DFT results

Task: estimate the r²SCAN result for cubic AlCoIrZr [F4̄3m] (remark: without LO-TO splitting).
Answer: ω_max(Γ) 284 cm⁻¹